First-principles data

formula, symmetry, case, method, atomic volume [Å^3/atom]
intermetallic BaRh3Sn2, #191, -1% biaxial strain in the (11-20) plane, r²SCAN, 20.9